Calculated properties

compound  space group  case  method  conduction band minimum below the vacuum level [eV]
K4ZnSb2  R-3m  (10-10) surface, 8.6 Å film  BEEF-vdW  2.43